First-principles data

With RPBE ΔSCF on r2SCAN+rVV10 geometries, we obtain for a surface Ru atom (bonded to H, 6 Al and 4 Ru; level with the adsorbate-free surface's top heavy atom; one of 2 alike) beside reacted Pt(MeCp)Me3 (split into C8H12Pt (on Al and Ru), CH3 (on Al and Ru) and H (on Ru)) on bare RuAl(110) (coverage 1.00 per nm²) (remark: its lab check passed, but had no case like this; other products may be lower) a ΔBE(Ru 3d5/2) vs. the substrate peak of -0.12 eV.